Calculated properties

TaNi₂ intermetallic [No. 71] / r2SCAN / bulk modulus B: 232 GPa
ordered InAs₀.₂Sb₀.₈ [No. 8] / PET-MAD-S 1.6+D3(BJ) (machine-learned potential) / bulk modulus B: 47 GPa
Cd₂Mg₅O₇ (cadmium magnesium oxide) [No. 160] / MACE-MPA-0+D3(BJ) (machine-learned potential) / bulk modulus B: 106 GPa
HgGa₂Se₂ (mercury gallium selenide) [No. 166] / PBEsol / bulk modulus B: 21 GPa
Hf₂VNbN₄ (hafnium vanadium niobium nitride) [No. 156] / MACE-MPA-0 (machine-learned potential) / bulk modulus B: 258 GPa
Sn₈PbSi (tin lead silicide) [No. 82] / PET-OMAD-S (machine-learned potential) / bulk modulus B: 41 GPa
HfPbSi₂O₈ [No. 119] / PBEsol / bulk modulus B: 189 GPa
Ti₆Sn₂O (titanium tin oxide) [No. 164] / PBEsol / bulk modulus B: 139 GPa
WNiCuAl intermetallic [No. 216] / PBEsol / bulk modulus B: 211 GPa
Sn₂TiS₆ (tin titanium sulfide) [No. 12] / r2SCAN+rVV10 / bulk modulus B: 36 GPa
HfRuN (hafnium ruthenium nitride) [No. 129] / PBEsol / bulk modulus B: 280 GPa
InGaS₂Te [No. 9] / PET-MAD-S 1.6 (machine-learned potential) / bulk modulus B: 24 GPa